Simulation summary

formula; system; functional; remark; anion switching displacement relative to the cations (mean) [Å]; effective charge of an anion over its travel [e]
Ta/N co-substituted polar orthorhombic Hf₀.₅Zr₀.₅O₂, Ta at 12.5% of the cation sublattice and N at 6.25% of the anion sublattice; stress-free, one quasi-random Hf14Zr14Ta4O60N4 cell, uniform polarization reversal through the tetragonal structure; r²SCAN+rVV10; the tetragonal structure is distorted; 0.573; -1.97